DFT results

When AgBGeO4 [I-4] is calculated with OFR2 (remark: doubtful: it includes the strain energy of another functional's geometry), the enthalpy of formation is -1.57 eV atom⁻¹.

We ran GGA-PBEsol on PbSn3Te4 [Cmmm] and found that its enthalpy of formation is -0.31 eV atom⁻¹.

When rhombohedral Al₂Ga₄PAs₅ [R3, no. 146] is calculated with PET-OMat-S (machine-learned potential), the enthalpy of formation is -0.39 eV atom⁻¹.

We ran r²SCAN+D3(BJ) on a freestanding sheet of rhombohedral NbZr₃Se₈ [R3̄m, no. 166] (1 layer) and found that its enthalpy of formation is -1.30 eV atom⁻¹.

When tetragonal Hf₃Se [I4̄, no. 82] is calculated with GGA-PBEsol, the enthalpy of formation is -0.63 eV atom⁻¹.

We ran r²SCAN on tetragonal NaKCs₆S₄ [I4̄2m, no. 121] and found that its enthalpy of formation is -1.17 eV atom⁻¹.

We ran GGA-PBEsol on Cs2AgBiI6 [Fm-3m] and found that its enthalpy of formation is -1.04 eV atom⁻¹.

When cubic IrSrSi [P2₁3, no. 198] is calculated with SOGGA (remark: doubtful: it includes the strain energy of another functional's geometry), the enthalpy of formation is -0.62 eV atom⁻¹.

We ran r²SCAN+SOC on hexagonal Sc₂Y₃Sb₃ [P6₃/mcm, no. 193] (remark: doubtful: it includes the strain energy of another functional's geometry) and found that its enthalpy of formation is -1.08 eV atom⁻¹.

When Mg4Hf4Cu3AgZn4 [P-43m] is calculated with PET-OMat-S (machine-learned potential), the enthalpy of formation is -0.15 eV atom⁻¹.

We ran optB88-vdW on monoclinic Bi₂Pd₂TeSe [P2₁, no. 4] and found that its enthalpy of formation is -0.29 eV atom⁻¹.

When rhombohedral MgCaSbI [R3̄m, no. 166] is calculated with LDA (remark: doubtful: it includes the strain energy of another functional's geometry), the enthalpy of formation is -1.20 eV atom⁻¹.

We ran GAM on orthorhombic silica (SiO₂) [P2₁2₁2₁, no. 19] and found that its enthalpy of formation is -2.64 eV atom⁻¹. Experimentally, SiO2 (alpha quartz, P3121) has a formation enthalpy of -910.94 kJ/mol, or -3.1471 eV/atom.

We ran PBEsol+D3(BJ) on InGa2P3 [C2] (remark: doubtful: it includes the strain energy of another functional's geometry) and found that its enthalpy of formation is -0.27 eV atom⁻¹.

When tetragonal Al₃Ni₂Nb [P4/mmm, no. 123] is calculated with r²SCAN, the enthalpy of formation is -0.60 eV atom⁻¹.

We ran r²SCAN+SOC on tetragonal HfY₄N₅ [I4/m, no. 87] (remark: doubtful: it includes the strain energy of another functional's geometry) and found that its enthalpy of formation is -1.98 eV atom⁻¹.

When tetragonal MoTa₈ [I4/mmm, no. 139] is calculated with PET-MAD-S 1.6 (machine-learned potential), the enthalpy of formation is -0.05 eV atom⁻¹.

When monoclinic AuAg₃Ca₂Ge₂S₈ [P2, no. 3] is calculated with r²SCAN, the enthalpy of formation is -0.81 eV atom⁻¹.

When monoclinic IrSr₃O₆ [C2/m, no. 12] is calculated with MACE-MPA-0 (machine-learned potential), the enthalpy of formation is -2.20 eV atom⁻¹.

We ran mBEEF on trigonal Cd₃MgSTe₃ [P3m1, no. 156] (remark: doubtful: it includes the strain energy of another functional's geometry) and found that its enthalpy of formation is -0.73 eV atom⁻¹.

When monoclinic Ba₄Te₃SeS₄ [Cm, no. 8] is calculated with rev-vdW-DF2, the enthalpy of formation is -1.42 eV atom⁻¹.

We ran HSE06+D3(BJ) on a freestanding sheet of monoclinic Sn₂VTiS₈ [P2/m, no. 10] (1 layer) (remark: doubtful: it includes the strain energy of another functional's geometry) and found that its enthalpy of formation is -0.78 eV atom⁻¹.

We ran GGA-PBEsol on tetragonal CdPt₁₀SbSi₂ [I4/mmm, no. 139] and found that its enthalpy of formation is -0.47 eV atom⁻¹.

We ran r²SCAN on MgCrF6 [P312] and found that its enthalpy of formation is -3.15 eV atom⁻¹.

We ran SevenNet-l3i5+D3(BJ) (machine-learned potential) on monoclinic PtSn₃S₈ [P2/m, no. 10] and found that its enthalpy of formation is -0.51 eV atom⁻¹.

We ran r²SCAN+D3(BJ) on monoclinic In₂Po₅ [C2/m, no. 12] and found that its enthalpy of formation is -0.21 eV atom⁻¹.

We ran HSE on monoclinic BiHfSr₂O₆ [P2₁/c, no. 14] (remark: doubtful: it includes the strain energy of another functional's geometry) and found that its enthalpy of formation is -2.54 eV atom⁻¹.

When BSe [R3m] is calculated with r²SCAN+D3(BJ), the enthalpy of formation is -0.21 eV atom⁻¹.

When HfZrI4Cl2 [C2] is calculated with TM (remark: doubtful: it includes the strain energy of another functional's geometry), the enthalpy of formation is -1.40 eV atom⁻¹.

We ran BEEF-vdW on monoclinic Cd₈O₂SeS₅ [Pm, no. 6] and found that its enthalpy of formation is -0.76 eV atom⁻¹.

We ran GGA-PBEsol on rhombohedral Al₂In₄P₃SbAs₂ [R3, no. 146] and found that its enthalpy of formation is -0.21 eV atom⁻¹.

We ran SevenNet-0 (machine-learned potential) on Cs2Ru4AsP3 [Amm2] and found that its enthalpy of formation is -0.59 eV atom⁻¹.